Computed values

Task: estimate the r²SCAN with HSE06 band edges result for a N vacancy (VN) in magnesium tantalum nitride Mg2TaN3 [#12] (Wyckoff 8j, (x, y, z) = (0.25, 0.17, 0.27), defect E_f minimized over growth conditions) (remark: further charges may be stable).
Answer: charge-state +3 formation energy (EF at the VB maximum) -3.82 eV, charge-state +2 formation energy (EF at the VB maximum) -2.69 eV, charge-state +1 formation energy (EF at the VB maximum) -0.97 eV and charge-state 0 formation energy (EF at the VB maximum) 1.16 eV

Q: What does HSE06 give for a (0 0 1)-oriented ordered Mg0.5Cd0.5Te surface [#122] (Cd (out of MgCd) termination above 2 Te, from the bulk band edges)?
A: The ionisation energy is 5.89 eV.

Q: What does PBE0 give for Y on Ge's site next to interstitial H in α-quartz GeO2 [P3121]?
A: The E(+1/0) - E_VBM is 1.66 eV.

Task: estimate the r²SCAN with HSE06 band edges result for a S vacancy (VS) in rubidium platinum sulfide RbPt2S3 [#166] (at the allowed chemical potentials that minimize its formation energy).
Answer: charge-state +3 formation energy (EF at the VB maximum) 1.46 eV, charge-state +2 formation energy (EF at the VB maximum) 0.89 eV, charge-state +1 formation energy (EF at the VB maximum) 1.14 eV, charge-state 0 formation energy (EF at the VB maximum) 1.71 eV, charge-state -1 formation energy (EF at the VB maximum) 3.62 eV and charge-state -2 formation energy (EF at the VB maximum) 5.79 eV